First-principles data

rhombohedral Hf<sub>3</sub>Sb<sub>4</sub>Ta (R3) by PBEsol -> formation energy -0.5 eV per atom
orthorhombic Al<sub>3</sub>Hf<sub>2</sub>Ti<sub>2</sub> (Cmmm) by MS2 -> density of states within about 0.4 eV of the Fermi level 0.590 states/eV per atom
orthorhombic Co<sub>2</sub>Mo (001) surface (Cmcm), 6.1 Å film by r2SCAN -> density of states within about 0.2 eV of the Fermi level 0.928 states/eV per atom, spin polarisation near the Fermi level -9.95 %, largest spin moment on one atom 1.499 μB
orthorhombic indium sulphide (Pbam), bromine on the sulfur site (Br<sub>S</sub>) (site 2 of 3), 1 in 24 by r²SCAN+D3(BJ) -> lattice constant a 9.576 Å, lattice constant b 13.22 Å, lattice constant c 3.817 Å, mean distance from the doped site to its 3 nearest neighbours 2.836 Å, change in volume per atom 0.902 %
orthorhombic CaIn<sub>4</sub>MgNi<sub>2</sub> (Amm2), cadmium on the calcium site (Cd<sub>Ca</sub>), 1 in 4 by r²SCAN+rVV10 -> substitution energy 1.6 eV
trigonal BiCl<sub>6</sub>MgRb (P312), neutral argon in an interstitial position (Ar<sub>i</sub>), 27-atom cell, from the pure elements by r2SCAN -> formation energy 0.4 eV
orthorhombic Cd<sub>2</sub>Hg<sub>2</sub>MgTe<sub>5</sub> (F222), antimony on the tellurium site (Sb<sub>Te</sub>) (next to 4 Hg), 1 in 15 by r2SCAN -> lattice constant a 6.513 Å, lattice constant b 6.508 Å, lattice constant c 32.98 Å, mean distance from the doped site to its 4 nearest neighbours 2.739 Å, change in volume per atom -0.279 %
monoclinic Bi<sub>2</sub>Ir<sub>2</sub>STe (P2<sub>1</sub>) by r2SCAN -> formation energy -0.3 eV per atom
orthorhombic Al<sub>7</sub>AsP<sub>6</sub> (Imm2), magnesium on the aluminum site (Mg<sub>Al</sub>) (site 1 of 4), 1 in 14 by BLYP (remark: doubtful: the moment doesn't fit the electron count, so bands are partly filled on this k-mesh) -> net spin moment of the cell 0.624 μB, largest spin moment on one atom 0.115 μB
MoFeRh14 (P4/mmm), Ni substituting for Rh (site 2 of 5), 1 in 28 by r2SCAN -> substitution energy -0.1 eV
TiPt5 (Cmmm) by r2SCAN -> volume 15 Å³ per atom
orthorhombic lutetium sesquitelluride (Fddd) by r2SCAN -> lattice constant a 8.587 Å, lattice constant b 12.10 Å, lattice constant c 25.65 Å
monoclinic AlH<sub>6</sub>IO<sub>4</sub> (C2/c), tin on the aluminum site (Sn<sub>Al</sub>), 1 in 4 by r2SCAN -> calculated widest gap near the Fermi level 1.954 eV, calculated gap between filled and empty levels 0.713 eV
monoclinic Cl<sub>2</sub>Ni<sub>3</sub>O<sub>10</sub>Se<sub>4</sub> (C2/m) by r2SCAN (remark: not the ground state) -> calculated widest gap near the Fermi level 2.572 eV, calculated gap between filled and empty levels 2.572 eV
rhombohedral AlBa<sub>2</sub>Pt (R3m) by PET-MAD-S 1.6 (machine-learned potential) -> elastic constant C11 49.57 GPa, elastic constant C12 25.59 GPa, elastic constant C13 4.09 GPa, elastic constant C33 23.82 GPa, elastic constant C44 -0.51 GPa
tetragonal CaHfO<sub>8</sub>V<sub>2</sub> (100) surface (I-4m2), 7.0 Å film by HSE06 -> ionization potential 8.6 eV
rhombohedral CaCu<sub>3</sub> (11-20) surface (R-3m), 6.2 Å film by PBEsol (remark: doubtful) -> density of states within about 0.2 eV of the Fermi level 0.383 states/eV per atom
monoclinic C<sub>4</sub>Nb<sub>2</sub>Ti<sub>3</sub> (C2/m), silicon on the carbon site (Si<sub>C</sub>) (next to 1 Nb and 5 Ti), 1 in 12 by HISS -> density of states within about 0.4 eV of the Fermi level 0.277 states/eV per atom
tetragonal P<sub>2</sub>RhRuSr (100) surface (I-4m2), 5.9 Å film by HSE03 (remark: doubtful: it includes the strain energy of another functional's geometry) -> surface energy 1.5 J/m²
RaI4 (P-1) by r2SCAN -> lattice constant a 5.950 Å, lattice constant b 8.834 Å, lattice constant c 9.381 Å, density 5.279 g/cm³, mean distance to the nearest neighbour 3.192 Å, mean distance from I to its nearest neighbour 3.090 Å
monoclinic Al<sub>2</sub>As<sub>5</sub>Ga<sub>6</sub>P<sub>3</sub> (Pm), neutral antisite aluminum on the phosphorus sublattice (Al<sub>P</sub>) (site 1 of 3), 32-atom cell by DD-r²SCANH (remark: doubtful: the k-mesh, or the interpolation on it, may be too coarse) -> net spin moment of the cell 0.000 μB, largest spin moment on one atom 0.000 μB
hexagonal BaCuSb (11-20) surface (P6<sub>3</sub>/mmc), 6.8 Å film by r2SCAN -> surface energy 0.7 J/m²
trigonal C<sub>8</sub>MoSi<sub>3</sub>Ta<sub>4</sub> (P3m1), nitrogen on the carbon site (N<sub>C</sub>) (site 4 of 8), 1 in 24 by r²SCAN+D3(BJ) -> substitution energy -1.3 eV
monoclinic Au<sub>2</sub>Pd<sub>6</sub>Pt (C2/m) by BEEF-vdW -> density of states within about 0.2 eV of the Fermi level 1.552 states/eV per atom
monoclinic CoMn<sub>2</sub>Mo<sub>2</sub>V (C2/m) by PBEsol -> bulk modulus 283 GPa
Ga<sub>2</sub>PtY<sub>2</sub>, (010)-oriented film, about 8 Å thick (on the ordered crystal's own axes) by r2SCAN -> calculated band gap 0.0 eV
monoclinic Ag<sub>4</sub>Au<sub>3</sub>In<sub>2</sub> (C2/m) by r2SCAN -> density of states within about 0.2 eV of the Fermi level 0.291 states/eV per atom
tetragonal AgCu<sub>2</sub>Pt (110) surface (P4/mmm), 7.9 Å film by r2SCAN (remark: doubtful) -> density of states within about 0.2 eV of the Fermi level 0.439 states/eV per atom
orthorhombic PtPu<sub>2</sub> (Pnma) by MACE-MPA-0 (machine-learned potential) -> volume 25 Å³ per atom
trigonal dipalladium silicide (P31m), tin on the palladium site (Sn<sub>Pd</sub>) (4-fold site), 1 in 18 by r2SCAN -> density of states within about 0.4 eV of the Fermi level 0.236 states/eV per atom
Ca6NiSb2 (P-62m), (10-10) surface, 21.4 Å film by PBEsol -> work function 2.8 eV
triclinic S<sub>3</sub>SeSnZr (P1), tungsten on the tin site (W<sub>Sn</sub>) (5-fold site), 1 in 4 by HSE06 (remark: doubtful: it includes the strain energy of another functional's geometry) -> substitution energy 0.2 eV